Calculated properties

- hexagonal BN, Ta interstitial (Ta_i): DD-RSH-CAM (remark: a lower state may be missing; a charge may not be stable; this method missed its lab check) most positive stable charge state 3 e
- 1T-HfS2, B incorporated on the Hf sublattice (B_Hf): r2SCAN+rVV10 with HSE06 band edges (remark: this method missed its lab check) most positive stable charge state 1 e, lower limit of the stable charge states -1 e
- HfO2 [Pca21], Al incorporated on the Hf sublattice (Al_Hf): DD-RSH-CAM (remark: this method missed its lab check) most positive stable charge state 1 e, lower limit of the stable charge states -1 e
- YAG (Y3Al5O12) [Ia-3d], Ge on Y's site: HSE06 (remark: this method missed its lab check) most positive stable charge state 1 e, lower limit of the stable charge states -1 e